Simulation summary

hydroxylated monoclinic ZrO₂(-111) facet bearing 4.5 bridging OH groups per square nanometer, reaction OH* + BuPO3H2 → O2P(OH)Bu* + H2O (BuPO3H2 = butylphosphonic acid), A = 1.33 nm², P = 10 Pa | transition-state theory on rev-vdW-DF2//r2SCAN+rVV10 (remark: this method missed its lab check on sticking probabilities; an upper limit; includes a rearrangement of the surface; no saddle was found; with estimated vibrations) | common logarithm of the net per-site reaction rate in s⁻¹ at 150 °C, competition from other reactions ignored 4.3 | common logarithm of the net per-site reaction rate in s⁻¹ at 250 °C, competition from other reactions ignored 4.3 | common logarithm of the net per-site reaction rate in s⁻¹ at 350 °C, competition from other reactions ignored 4.3 | common logarithm of the net per-site reaction rate in s⁻¹ at 450 °C, competition from other reactions ignored 4.2
CaF2-type Al₂Pt | TASK (remark: not checked against measurements) | G/A (ballistic) across (001) 0.919 ×10¹⁵ S/m² | G/A (ballistic) across (110) 0.897 ×10¹⁵ S/m² | G/A (ballistic) across (111) 0.924 ×10¹⁵ S/m² | orientation-averaged ballistic conductance per unit area 0.913 ×10¹⁵ S/m²